We ran spin-polarised G₀W₀@r2SCAN (with PBEsol+U's spin-orbit coupling added) on tetragonal spinel Mn2O4Zn (start: r²SCAN) and found that its band gap by G0W0 from r2SCAN with spin-orbit coupling is 2.55 eV, its splitting of the conduction edge between the spins by G0W0 from r2SCAN with spin-orbit coupling is 0.00 eV and its margin from the conduction edge up to the lowest empty d level by G0W0 from r2SCAN with spin-orbit coupling is 0.00 eV.